Calculated properties

crystal & space group & functional & remark & density of states within about 0.4 eV of the Fermi energy [states/eV per atom] \\
\hline
Si$_{2}$CGe & R3m & PBEsol & doubtful & 0.254 \\